At the PBE0-D3(BJ)/SMD//B3LYP-D4 level, the aqueous reaction H2O + Si(OH)3(SbH2) → Si(OH)4 + SbH3 (undissociated molecules at 1 mol/L in pure water, no explicit solvent) (remark: checked against only a few measurements) shows a reaction free energy at 25 °C of -81.3 kJ/mol.
At the ωB97M-V/C-PCM//B3LYP-D4 level, the aqueous reaction S(O)2(OH)(OOH) + SiH(GeH3)3 → H2SO4 + Si(OH)(GeH3)3 (undissociated molecules at 1 mol/L in pure water, no explicit solvent) (remark: checked against only a few measurements) shows a reaction free energy at 25 °C of -415.7 kJ/mol.
According to LC-ωPBE-D3(BJ)/SMD//B3LYP-D4, the aqueous reaction H3PO4 + Si(OH)2(OSiH3)(CH2CH2CF3) → Si(OH)2(CH2CH2CF3)(OP(O)(OH)2) + SiH3(OH) (undissociated molecules at 1 mol/L in pure water, no explicit solvent) (remark: checked against only a few measurements) has a reaction free energy at 25 °C of 10.5 kJ/mol.
According to DLPNO-CCSD(T)/CBS//B3LYP-D4 plus ωB97M-V/SMD solvation, the aqueous reaction H3PO4 + Sc(OH)2(OScF2(H2O))(H2O) → ScF2(OP(O)(OH)2)(H2O) + Sc(OH)3(H2O) (1 mol dm⁻³ in pure water, undissociated forms, no explicit solvent) (remark: checked against only a few measurements) has a reaction free energy at 25 °C of -10.8 kJ/mol.